DFT results

With LDA, we obtain for a Fe dopant on a Mn site in MnIn2S2Se2 (Cm) (1-in-4 replacement) a DOS near EF (about ±0.4 eV) of 0.264 states/eV per atom, a spin polarisation near the Fermi level of 38.91 %, a net μ_spin per cell of 0.600 μB and a largest local spin magnetic moment μ_spin of 4.317 μB.

With HSE12s, we obtain for neutral interstitial B in Nb3SiN (Cmcm) (30-atom simulation cell) a DOS near EF (about ±0.4 eV) of 0.374 states/eV per atom.

Calculations on Zn substituting for Al (next to 8 Al and 6 Cr) in Cr4Al3 (I4/mmm) (1 in 15) with PBEsol yield a DOS near EF (about ±0.4 eV) of 0.596 states/eV per atom, a spin polarisation near the Fermi level of 0.85 %, a net μ_spin per cell of 3.426 μB and a largest local spin magnetic moment μ_spin of 0.779 μB.

With vdW-DF-cx, we obtain for V2W2B3C (Cm) a DOS near EF (about ±0.4 eV) of 0.475 states/eV per atom.

With HSE06, we obtain for a neutral Zr vacancy (8-fold site) in ZrNiAuAl (P-6m2) (32-atom cell) a DOS near EF (about ±0.4 eV) of 0.370 states/eV per atom.

Calculations on tin indium oxide (SnInO4) (I-4m2) with r2SCAN+D3(BJ) yield a DOS near EF (about ±0.4 eV) of 1.000 states/eV per atom.

With SOGGA, we obtain for Al substituting for Si (site 2 of 4) in TaW4Ge2Si8 (I4/mmm) (12.5% Al) a DOS near EF (about ±0.4 eV) of 0.239 states/eV per atom.

With LDA, we obtain for a neutral Au-on-Pd antisite defect in Sc-Pd-Au-Zn compound ScPdAuZn (F-43m) (32-atom simulation cell) a DOS near EF (about ±0.4 eV) of 0.484 states/eV per atom.

Calculations on a vanadium dopant on a Nb site in Nb-Rh-Au compound Nb6RhAu (Pm-3) (1-in-24 replacement) with HSE06 yield a DOS near EF (about ±0.4 eV) of 0.750 states/eV per atom.

With PBEsol, we obtain for Ir substituting for As in Cu3AsS4 (I-42m) (1 in 4) a DOS near EF (about ±0.4 eV) of 0.300 states/eV per atom.

With PBEsol, we obtain for the Zr-Sn compound Zr4Sn (Imma) a DOS near EF (about ±0.4 eV) of 1.138 states/eV per atom, a G_Hill of 35.26 GPa, a Hill-averaged Young's modulus of 95.30 GPa and a Poisson's ratio (Hill) of 0.352.

Calculations on strontium tantalum nickel arsenide (SrTaNiAs2) (F222) with LDA yield a DOS near EF (about ±0.4 eV) of 0.718 states/eV per atom.